DFT results

Mg₆In₂Ga [P-62m, no. 189], (10-10) surface plane, 20.8 Å film by PET-OMat-S (machine-learned potential) → specific surface energy 0.6 J/m2